DFT results

Within r²SCAN, Al5 Au3 Lu2 (Cmc21) is found to have a magnetization M of 0.00 μB per atom.
Cr1 F1 K1 O4 Zn1 (C2/c) was studied in r²SCAN, where its V/N equals 13.8 Å³ per atom.